First-principles data

Crystal  System  Method  ρ_acoustic/ρ_total for holes, to the nearest 5% [%]  m*_DOS,h (HSE06 bands) [mₑ]
wurtzite beryllium telluride  carriers: holes  PBEsol, with HSE06's band energies  20  0.38